DFT results

compound, system, theory, remark, "E_ads per F atom vs. gas-phase HF − ½ H2, negative when exothermic [eV]"
atomic F overlayer on IrSi(011) with Si termination, "b < a < c setting, 5.1 F/nm²", r2SCAN+rVV10 on rescaled rev-vdW-DF2 geometries, the same calculation in rev-vdW-DF2 missed its lab check on pure metals, -1.75